Simulation summary

Hf1 Ni1 Sb1 in P6̄m2 / r²SCAN / ω_p 4.26 eV / v_F,rms 4.24 ×10⁵ m/s / λ × ρ_0 12.4 ×10⁻¹⁶ Ω m² / minimum plasma energy ħω_p 4.00 eV / max. plasma freq. 4.75 eV / ρ_0λ along the best axis 9.33 ×10⁻¹⁶ Ω m²
Fe1 Mg3 Pt4 in P4/mmm / r²SCAN / ω_p 5.20 eV / v_F,rms 7.38 ×10⁵ m/s / λ × ρ_0 15.1 ×10⁻¹⁶ Ω m² / minimum plasma energy ħω_p 3.90 eV / max. plasma freq. 5.74 eV / ρ_0λ along the best axis 12.9 ×10⁻¹⁶ Ω m²
Ca2 N2 Sn3 Sr5 in Cmmm / r²SCAN / ω_p 1.63 eV / v_F,rms 3.84 ×10⁵ m/s / λ × ρ_0 79.8 ×10⁻¹⁶ Ω m² / minimum plasma energy ħω_p 0.57 eV / max. plasma freq. 2.26 eV / ρ_0λ along the best axis 42.6 ×10⁻¹⁶ Ω m²
Au4 Ga1 Hf1 in Cmmm / r²SCAN / ω_p 4.58 eV / v_F,rms 8.02 ×10⁵ m/s / λ × ρ_0 20.7 ×10⁻¹⁶ Ω m² / minimum plasma energy ħω_p 3.42 eV / max. plasma freq. 5.14 eV / ρ_0λ along the best axis 15.9 ×10⁻¹⁶ Ω m²